formula, symmetry, system, measured, method, remark, result
LiZnCl3, -, "neutral Cl vacancy (2-fold site) in a sheet, 40-atom cell", -, DFT (r2SCAN), -, vertical distance between the top and bottom atoms 7.611 angstrom; mean radial displacement of the defect's first coordination shell (positive outward) -0.222 angstrom; largest host-atom relaxation distance 0.369 angstrom
PdNi4S8, No. 216, "(001) face, 9.4 Å film", -, r2SCAN+rVV10, -, γ_surf 0.59 J/m²
Ru2CuAl3, -, "(010) film, about 12 Å thick ({110} on the underlying cubic axes)", -, hybrid DFT (HSE06), -, computed band gap E_g 0.00 eV
Zr6AlO, No. 148, "neutral aluminum vacancy, 32-atom cell, from the pure elements", -, DFT (LDA), doubtful: it includes the strain energy of another functional's geometry, E_f 3.75 eV
In6AlAs2Sb5, No. 8, "neutral indium vacancy (site 5 of 6), 42-atom cell, from the pure elements", -, DFT (r2SCAN), doubtful, E_f 2.97 eV
ScZr2Co, Pnma, "(110) surface, 7.6 Å film", -, vdW-DF3-opt2, -, work function Φ 4.00 eV
Cu2HgSiS4, Pmn21, "Fe substituting for Hg, 1 in 4", -, AM05, doubtful: it includes the strain energy of another functional's geometry, substitutional energy 0.58 eV
Sn2SSe, No. 160, "substitutional indium impurity at the tin site (next to 3 S), 1 in 14", -, rVV10, -, substitutional energy 0.11 eV
TiMo2, -, "(110) slab, about 11 Å thick, with Nb for the outermost Ti", -, hybrid DFT (HSE06), -, computed band gap E_g 0.00 eV
YAl2InN4, No. 12, -, -, DFT (LDA), -, atomic volume 10.6 Å^3/atom
La6RhCo2, P-31m, "(11-20) surface, 13.9 Å film", -, DFT (PBEsol), -, work function Φ 2.65 eV
Y2Se3S, No. 1, -, -, SevenNet-0+D3(BJ) (machine-learned potential), -, atomic volume 25.1 Å^3/atom
RhCo8, I4/mmm, -, -, DFT (PBEsol), -, spin polarization near the Fermi level -46.73 %; highest spin moment of any atom 1.648 μB
GdSI, -, "substitutional chlorine impurity at the sulfur site in a sheet, 1 in 12", -, DFT (PBEsol), doubtful, work function Φ 4.59 eV
Pt4Au, C2/m, -, -, EAM (force field), -, atomic volume 15.5 Å^3/atom
RbTlIn2I3Cl, Pm, -, -, PET-MAD-S 1.6 (machine-learned potential), -, "G_H 3.90 GPa; VRH Young's modulus 10.36 GPa; maximum zone-centre phonon frequency ω_max of the modelled cell 130.7 1/cm; ν_VRH 0.330; longitudinal wave velocity of the polycrystalline aggregate 1.832 km s⁻¹; speed of sound (shear waves, polycrystal) 0.924 km s⁻¹"
BN, No. 216, "substitutional iron impurity at the boron site, 1 in 27", "undoped BN (cubic, F-43m): band gap = 6.0 eV (uncertainty 0.5 eV, X-ray emission spectra)", DD-PBE0, doubtful, computed largest energy gap near the Fermi level 3.326 eV
BaCuSn2, No. 63, -, -, vdW-DF-C09, -, atomic volume 26.9 Å^3/atom
RaMg2S3, No. 71, "substitutional arsenic impurity at the sulfur site (6-fold site), 1 in 27", -, r2SCAN+D3(BJ)-ATM, -, total spin moment per cell 1 μB; highest spin moment of any atom 0.438 μB
Mn8CoNi3Al4, No. 215, -, -, PET-OMat-S (machine-learned potential), -, formation energy from the elements -0.28 eV/atom
CaSn2S5, Pmmn, "sheet, 2 layers", -, r2SCAN+D3(BJ), -, VBM depth below vacuum 6.58 eV
Mn5FeGe3, No. 193, -, -, DFT (r2SCAN), -, unit-cell parameter a 7.354 angstrom; cell length c 5.287 angstrom
Ta12Ag2Ir13, No. 5, far pair, -, DFT (PBEsol), "doubtful: the cells may differ in a second way, such as a distortion that only some of them made, so their differences needn't come from the stated change", pair interaction energy (negative = attractive) -0.182 eV
Sc2PtPd, Fm-3m, "(110) surface, 9.2 Å film", -, SevenNet-l3i5 (machine-learned potential), -, γ_surf 0.82 J/m²